| formula | space group | functional | result | experiment |
|---|---|---|---|---|
| monoclinic HgInKRb2S3Te (011) surface | P21/c | DFT (r2SCAN) | ionization energy 3.87 eV | - |
| orthorhombic Ba5BiGeNaO2 (031) surface | Pnnm | DFT (r2SCAN) | surface energy γ 0.57 J/m² | - |
| Sc6Mg6ReAu11Sn12 | Pm | DFT-PBEsol | calculated energy gap 0.00 eV | - |
| Na12Nb4O15(O2) | P1 | hybrid DFT (HSE06) | calculated band gap in the presence of spin-orbit coupling 4.90 eV; E_hull (compound itself excluded from the hull) 37 meV atom⁻¹ | - |
| tetragonal BeC12Si10W | P-42m | DFT (r2SCAN) | bulk modulus 218 GPa | - |
| cubic Co (111) surface | Fm-3m | DFT (r2SCAN) | surface energy γ 2.41 J/m² | Co (Fm-3m): mean surface energy = 2.282 J/m² (high temperature, near melting point) |
| orthorhombic ordered Ba0.25Sr0.75O2 | Cmmm | r2SCAN+rVV10 | bulk modulus 88 GPa | - |
| triclinic AsCa16La7O48Sb8 | P1 | r2SCANh | clamped-ion dielectric permittivity ε(∞) 3.65; frequency of the lowest Γ-point optical mode 35 cm-1; maximum zone-center phonon frequency with LO-TO splitting 743 cm-1 | - |
| tetragonal BiAl2Te4 (bismuth aluminum telluride) | P4/nnc | r2SCAN+rVV10 | shear modulus G 17 GPa; Young's modulus of elasticity 41 GPa | - |
| rhombohedral ordered Sr0.5Ca0.5O | R-3m | DD-RSH-CAM with spin-orbit coupling | calculated energy gap 6.54 eV | - |
| trigonal KN3O2Sc2Ta3 | P3m1 | DFT (r2SCAN) | net magnetization 0.00 μ_B/atom | - |
| tetragonal Cd8Mg7SnTe32Zn16 | P-42m | hybrid DFT (HSE06) | E_form -0.67 eV atom⁻¹ | - |
| KAgMgSnO4 | P21/c | r2SCAN+rVV10 | bulk modulus 114 GPa | - |
| Na8Mg2In4SnGeTeSe4S11 | P1 | r2SCANh | average volume per atom 21.6 Å^3/atom | - |
| hexagonal intermetallic HfZr2 (11-20) surface | P6/mmm | DFT (r2SCAN) | surface energy γ 1.96 J/m² | - |
| Fe4GeAs3Te4 | P1 | DFT (r2SCAN) | E_form -0.06 eV atom⁻¹ | - |